formula; system; method; remark; result
F-covered Ni₂Al₃(101̄1) surface with Al termination (atomic F adlayer); 1.21 nm² surface supercell; RPBE//rev-vdW-DF2; "not checked against measurements; the surface itself rearranges; may be far too high, as forms that rebuild the surface were set aside"; "adsorbate formation energy averaged over the layer, 19.0 nm⁻², with the chemical potential set by F₂(g) -3.97 eV; adsorbate formation energy averaged over the layer, 19.9 nm⁻², with the chemical potential set by F₂(g) -3.92 eV"
H₃O⁺-mediated Al–As bond hydrolysis in AlCl₂(H₂O)–AsH₂ (AlAs cluster model) in aqueous solution; with 3 extra water molecules treated explicitly, 1 mol L⁻¹ etchant, via hydrolysis; ωB97M-V/SMD//B3LYP-D4; "this method missed its lab check; includes the metal's uptake of water; the metal may hold too few waters"; ΔE_elec of the product complex vs. separated reactants -157.5 kJ/mol
anatase (O₂Ti); Co replacing Ti, charge -2, spin 3/2, about C2 symmetry, nucleus: Co with 6 O at 2.02 to 2.13 Å, part of the defect and with the most spin; r2SCAN on HSE06 geometries; "transition-metal guests' couplings missed their lab check; the orbital term is left out, and may be large; in a test radical the isotropic part was over 25% off the all-electron value"; "isotropic hyperfine coupling constant of ⁵⁹Co -146 MHz; anisotropic ⁵⁹Co hyperfine parameter b (A∥ = a + 2b) 24.5 MHz"
α-quartz O₂Si; Li–Ga complex (Liᵢ–Ga(Si)), charge 0, atom: O with 1 Si at 1.60 Å, 1 Ga at 1.86 Å and 1 Li at 1.91 Å, 1.9 Å from the defect; HSE06 ΔSCF on r2SCAN geometries; such values missed their lab check; O 1s core-level shift (CLS) referenced to the ideal bulk crystal -0.84 eV
reaction Co(iPr-amd)2* → Co(iPr-amd)* + iPr-amd* on Co/Si-terminated CoSi(100) precovered with 20.5 Co per nm²; 1.56 nm² cell, iPr-amd: N,N'-diisopropylacetamidinate; r2SCAN+rVV10//rev-vdW-DF2; "the same calculation in rev-vdW-DF2 missed its lab check on clean surfaces' barriers; the energy of spin polarization is rev-vdW-DF2's; only an estimate, as no saddle converged; the slab's lower magnetic state isn't used; may be off by tenths of an eV, from the treatment of spin; may be bound too weakly, as this method favours another spin"; transition-state energy relative to the adsorbed reactant 0.86 eV
an N vacancy near the interface of SiO2 on the polar faces of GaN; 3.2 Å into the GaN from interface 2, the N face, (000-1), of GaN against SiO2, at a site bonded to 4 Ga, Fermi level at the VBM of GaN, against N2 molecules; HISS; "one site in one model; not checked against measurements"; "E_f (q = +1) 0.86 eV; E_f (q = 0) 4.37 eV; E_f (q = -1) 7.76 eV"
beta-Ga₂O₃; Zn–Sn complex (Zn(Ga)–Sn(Ga)), most stable geometry for each charge state; HSE06; "the pair may not be bound; the supercell may bias an open shell's anisotropy; not checked against measurements"; "formation energy change ΔE_form at the VBM for defect charge +2 and a -1.5% hydrostatic change in cell volume 206 meV; formation energy change ΔE_form at the VBM for defect charge +2 and a +1.5% hydrostatic change in cell volume -203 meV; ΔE_form (-2% biaxial strain, (001) plane, q = +2, E_F at VBM) 434 meV; ΔE_form (+2% biaxial strain, (001) plane, q = +2, E_F at VBM) -284 meV; formation energy relative to the unstrained crystal at -1% strain under [100] uniaxial stress, charge +2, Fermi energy at the valence band edge 61 meV; formation energy relative to the unstrained crystal at +1% strain under [100] uniaxial stress, charge +2, Fermi energy at the valence band edge -58 meV"
O_i near the SiO₂/4H-SiC(112̄0) interface; 1.4 Å into the 4H-SiC from interface 1, bonded to 2 Si at charge +2, bonded to 3 Si at charge -2; r²SCAN; "one site in one model; one charge is only metastable; includes a wider rearrangement of the stack; the defect moves or rebonds away from this site; the same calculation in HSE06 missed its lab check"; "thermodynamic charge-state transition energy (0/-1) measured from the valence band top of 4H-SiC 3.20 eV; thermodynamic charge-state transition energy (0/-2) measured from the valence band top of 4H-SiC 3.08 eV; thermodynamic charge-state transition energy (-1/-2) measured from the valence band top of 4H-SiC 2.96 eV"